DFT results

Calculations on hexagonal sodium tin nitride (NaSnN) in P6_3mc with HSE06+D3 yield a calculated band-gap energy of 2.0 eV.
Calculations on α-magnesium sesquicarbide with hybrid DFT (HSE06) yield a calculated band-gap energy of 2.4 eV.